First-principles data

Crystal, Space group, Case, Functional, Result
PdAu2Sn2Sb2 (110), "C2/m, monoclinic", 3.9 Å film, PBEsol+DMFT, largest persistent d-electron local moment in the paramagnet 0.007 μ_B; largest equal-time local magnetic moment of any d shell 0.647 μ_B; quasiparticle mass enhancement 1.003
NbRuCoAg, "Pmmm, orthorhombic", "Fe dopant on a Co site, 1 in 8", PBEsol+DMFT, largest persistent d-electron local moment in the paramagnet 2.054 μ_B; largest equal-time local magnetic moment of any d shell 2.460 μ_B
FeGe2, I4/mcm, "Au substituting for Ge, 1 in 16", PBEsol+DMFT, largest persistent d-electron local moment in the paramagnet 0.905 μ_B; largest equal-time local magnetic moment of any d shell 1.870 μ_B
L12 Fe3Ga, -, "Co dopant on a Fe site, 1 in 24", PBEsol+DMFT, largest persistent d-electron local moment in the paramagnet 1.708 μ_B; largest equal-time local magnetic moment of any d shell 2.280 μ_B
Ta2WV3C6, "C2/m, monoclinic", -, PBEsol+DMFT, largest persistent d-electron local moment in the paramagnet 0.181 μ_B; largest equal-time local magnetic moment of any d shell 1.764 μ_B
Sc3FeGa3Sn2, P-62m, -, PBEsol+DMFT, largest persistent d-electron local moment in the paramagnet 0.278 μ_B; largest equal-time local magnetic moment of any d shell 1.746 μ_B
Co2C, Pnnm, -, PBEsol+DMFT, largest persistent d-electron local moment in the paramagnet 0.197 μ_B; largest equal-time local magnetic moment of any d shell 1.446 μ_B; quasiparticle mass enhancement 1.496
Hf3VN4, R-3m, "Nb substituting for Hf (site 1 of 3), 5.56% Nb", PBEsol+DMFT, largest persistent d-electron local moment in the paramagnet 0.710 μ_B; largest equal-time local magnetic moment of any d shell 1.868 μ_B
Ca2MnWN4, "Pmn2_1, orthorhombic", "neutral missing N atom (site 2 of 3), 32-atom cell", PBEsol+DMFT, largest persistent d-electron local moment in the paramagnet 4.685 μ_B; largest equal-time local magnetic moment of any d shell 4.721 μ_B
MnRhP, Pnma, "(001) surface, 7.0 Å film", PBEsol+DMFT, largest persistent d-electron local moment in the paramagnet 3.545 μ_B; largest equal-time local magnetic moment of any d shell 3.692 μ_B
tetragonal Ba2CoSi2O7, -, "Sr dopant on a Ba site, 12.5% Sr", PBEsol+DMFT, largest persistent d-electron local moment in the paramagnet 2.885 μ_B; largest equal-time local magnetic moment of any d shell 2.905 μ_B
Fe3Ge, Fm-3m, "Be substituting for Fe (next to 4 Fe and 4 Ge), 1 in 24", PBEsol+DMFT, largest persistent d-electron local moment in the paramagnet 2.392 μ_B; largest equal-time local magnetic moment of any d shell 2.635 μ_B
CoNi3Cu2, "P4mm, tetragonal", -, PBEsol+DMFT, largest persistent d-electron local moment in the paramagnet 1.226 μ_B; largest equal-time local magnetic moment of any d shell 1.728 μ_B; quasiparticle mass enhancement 2.652
Ni6Ga2N, Fm-3m, -, PBEsol+DMFT, largest persistent d-electron local moment in the paramagnet 0.076 μ_B; largest equal-time local magnetic moment of any d shell 1.039 μ_B; quasiparticle mass enhancement 1.406
ZrRuFeSn, "F-43m, cubic", -, PBEsol+DMFT, largest persistent d-electron local moment in the paramagnet 0.208 μ_B; largest equal-time local magnetic moment of any d shell 1.720 μ_B
CaAl2O4, "P2_1/m, monoclinic", "Nb dopant on a Ca site, 1 in 4", PBEsol+DMFT, largest persistent d-electron local moment in the paramagnet 1.167 μ_B; largest equal-time local magnetic moment of any d shell 1.440 μ_B
NiZnAs (001), "P4/nmm, tetragonal", 16.6 Å film, PBEsol+DMFT, largest persistent d-electron local moment in the paramagnet 0.083 μ_B; largest equal-time local magnetic moment of any d shell 0.957 μ_B; quasiparticle mass enhancement 1.224
Fe2P2O7, -, "thin (010)-oriented layer, about 12 Å thick, with Co for the outermost Fe", PBEsol+DMFT, largest persistent d-electron local moment in the paramagnet 3.864 μ_B; largest equal-time local magnetic moment of any d shell 3.882 μ_B
TiPtSi2 (010), "Pmn2_1, orthorhombic", 11.1 Å film, PBEsol+DMFT, largest persistent d-electron local moment in the paramagnet 0.337 μ_B; largest equal-time local magnetic moment of any d shell 1.651 μ_B; quasiparticle mass enhancement 1.187
Li5CrCl8, Cmmm, -, PBEsol+DMFT, largest persistent d-electron local moment in the paramagnet 3.067 μ_B; largest equal-time local magnetic moment of any d shell 3.225 μ_B
MnFeSi2, "P4/mmm, tetragonal", -, PBEsol+DMFT, largest persistent d-electron local moment in the paramagnet 0.332 μ_B; largest equal-time local magnetic moment of any d shell 1.780 μ_B
Co3Al3Si, "R-3m, rhombohedral", "neutral Si on the Co site, 28-atom cell", PBEsol+DMFT, largest persistent d-electron local moment in the paramagnet 0.221 μ_B; largest equal-time local magnetic moment of any d shell 1.311 μ_B
Ni12Sn3Bi, "P4/mmm, tetragonal", "Zn dopant on a Ni site (site 3 of 5), 8.33% Zn", PBEsol+DMFT, largest persistent d-electron local moment in the paramagnet 0.106 μ_B; largest equal-time local magnetic moment of any d shell 0.996 μ_B
SrCuS2 (001), "Cmcm, orthorhombic", 6.8 Å film, PBEsol+DMFT, largest persistent d-electron local moment in the paramagnet 0.150 μ_B; largest equal-time local magnetic moment of any d shell 0.527 μ_B; quasiparticle mass enhancement 1.093